{"formula": "gas-phase reaction Zr(NHtBu)(NMe2)3 → Zr(NH2)(NMe2)3 + Me2C=CH2", "xc": "transition-state theory on ωB97M(2)//PBE0-D3(BJ)", "remark": "not checked against measurements", "log10 of the high-pressure rate constant in s⁻¹ (200 °C)": -18.4, "log10 of the high-pressure rate constant in s⁻¹ (300 °C)": -12.9, "log10 of the high-pressure rate constant in s⁻¹ (400 °C)": -9.0}
{"formula": "gas-phase reaction Ag(NEt2) → Ag(NHEt) + C2H4", "xc": "transition-state theory on r²SCAN-D4//PBE0-D3(BJ)", "remark": "not checked against measurements; the program warned about an electronic state", "log10 of the high-pressure rate constant in s⁻¹ (200 °C)": -7.7, "log10 of the high-pressure rate constant in s⁻¹ (300 °C)": -4.0, "log10 of the high-pressure rate constant in s⁻¹ (400 °C)": -1.3}
{"formula": "the gas-phase reaction Be(NEt2)2 → Be(NHEt)(NEt2) + C2H4", "xc": "transition-state theory on ωB97M-V//PBE0-D3(BJ)", "remark": "not checked against measurements", "log10 of the high-pressure rate constant in s⁻¹ (200 °C)": -18.5, "log10 of the high-pressure rate constant in s⁻¹ (300 °C)": -12.9, "log10 of the high-pressure rate constant in s⁻¹ (400 °C)": -8.9}
{"formula": "the gas-phase reaction SiH3Ph → SiH2 + C6H6", "xc": "transition-state theory on r²SCAN-D4//PBE0-D3(BJ)", "remark": "not checked against measurements", "log10 of the high-pressure rate constant in s⁻¹ (200 °C)": -14.7, "log10 of the high-pressure rate constant in s⁻¹ (300 °C)": -9.7, "log10 of the high-pressure rate constant in s⁻¹ (400 °C)": -6.1}
{"formula": "the gas-phase reaction GeH3(iBu) → GeH4 + Me2C=CH2", "xc": "transition-state theory on CCSD(T)//PBE0-D3(BJ)", "remark": "not checked against measurements", "log10 of the high-pressure rate constant in s⁻¹ (200 °C)": -28.9, "log10 of the high-pressure rate constant in s⁻¹ (300 °C)": -21.6, "log10 of the high-pressure rate constant in s⁻¹ (400 °C)": -16.4}
{"formula": "the gas-phase reaction GaMe2(nBu) → GaHMe2 + C4H8", "case": "C4H8: 1-butene", "xc": "transition-state theory on CCSD(T)//PBE0-D3(BJ)", "remark": "not checked against measurements", "log10 of the high-pressure rate constant in s⁻¹ (200 °C)": -2.4, "log10 of the high-pressure rate constant in s⁻¹ (300 °C)": 0.3, "log10 of the high-pressure rate constant in s⁻¹ (400 °C)": 2.3}
{"formula": "gas-phase reaction ZnCl(NEtMe) → ZnCl(NHMe) + C2H4", "xc": "transition-state theory on ωB97M-V//PBE0-D3(BJ)", "remark": "not checked against measurements", "log10 of the high-pressure rate constant in s⁻¹ (200 °C)": -17.6, "log10 of the high-pressure rate constant in s⁻¹ (300 °C)": -12.2, "log10 of the high-pressure rate constant in s⁻¹ (400 °C)": -8.4}
{"formula": "gas-phase reaction Ti(C5Me5)Et3 → Ti(C5Me5)HEt2 + C2H4", "xc": "transition-state theory on ωB97M-V//PBE0-D3(BJ)", "remark": "not checked against measurements", "log10 of the high-pressure rate constant in s⁻¹ (200 °C)": -2.1, "log10 of the high-pressure rate constant in s⁻¹ (300 °C)": 0.6, "log10 of the high-pressure rate constant in s⁻¹ (400 °C)": 2.4}
{"formula": "the gas-phase reaction Zr(MeCp)(OtBu)3 → Zr(MeCp)(OH)(OtBu)2 + Me2C=CH2", "xc": "transition-state theory on PBE0-D3(BJ)", "remark": "not checked against measurements", "log10 of the high-pressure rate constant in s⁻¹ (200 °C)": -13.9, "log10 of the high-pressure rate constant in s⁻¹ (300 °C)": -9.2, "log10 of the high-pressure rate constant in s⁻¹ (400 °C)": -5.8}
{"formula": "the gas-phase reaction Zr(nBu)Cl3 → ZrHCl3 + C4H8", "case": "C4H8: 1-butene", "xc": "transition-state theory on CCSD(T)//PBE0-D3(BJ)", "remark": "not checked against measurements; the saddle lies below the separated products", "log10 of the high-pressure rate constant in s⁻¹ (200 °C)": 0.4, "log10 of the high-pressure rate constant in s⁻¹ (300 °C)": 2.6, "log10 of the high-pressure rate constant in s⁻¹ (400 °C)": 4.1}
{"formula": "gas-phase reaction Y(NEtMe)3 → YH(NEtMe)2 + MeN=CHMe", "xc": "transition-state theory on ωB97M-V//PBE0-D3(BJ)", "remark": "not checked against measurements; the saddle lies below the separated products", "log10 of the high-pressure rate constant in s⁻¹ (200 °C)": 1.4, "log10 of the high-pressure rate constant in s⁻¹ (300 °C)": 4.7, "log10 of the high-pressure rate constant in s⁻¹ (400 °C)": 7.0}
{"formula": "gas-phase reaction GaH3 → GaH + H2", "xc": "transition-state theory on ωB97M-V//PBE0-D3(BJ)", "remark": "not checked against measurements", "log10 of the high-pressure rate constant in s⁻¹ (200 °C)": -12.6, "log10 of the high-pressure rate constant in s⁻¹ (300 °C)": -7.9, "log10 of the high-pressure rate constant in s⁻¹ (400 °C)": -4.6}